Calculated properties

1. amorphous InGaZnO4 of low density (5.53 g/cm³), Zn atom (neighbours O at 1.89, 1.95, 2.07 and 2.30 Å; H at 1.79 Å; nearest metal Ga at 2.79 Å; 1.79 Å from the defect) at interstitial H (charge 0; as H on metal; nearest metals Zn at 1.8 Å, In at 2.4 Å, Zn at 2.5 Å, In at 2.9 Å and Ga at 3.2 Å): HSE06 on r²SCAN geometries (remark: a learned potential made the glass; the isotropic part lacks core polarization; this form is never the stable one in HSE06) isotropic ⁶⁷Zn hyperfine coupling -67.2 MHz, principal ⁶⁷Zn hyperfine value (smallest in size) -54.8 MHz, principal ⁶⁷Zn hyperfine value (middle in size) -65.1 MHz, principal ⁶⁷Zn hyperfine value (largest in size) -81.8 MHz